Computed values

With r2SCAN+D3(BJ), we obtain for Nb2SnMoSe8 (Pmm2) a density of states within about 0.4 eV of the Fermi level of 0.583 states/eV per atom.
With HSE06+D3(BJ), we obtain for C12H12Br4CuN2 (P-1) (at 8 GPa) (remark: doubtful: the cell isn't fully relaxed) a calculated band gap of 0.00 eV.